## tetragonal SrGa4 (112)/tetragonal FePd (001) interface
r2SCAN+rVV10 results
work of separation (WoS): 2.71 J/m2
shortest interatomic distance across the interface: 2.50 Å
contact potential difference Φ(SrGa4) − Φ(FePd): -0.59 eV

## AlGaAs2 (001)–Ta2C interface
r²SCAN results
interfacial energy σ: 1.33 J/m2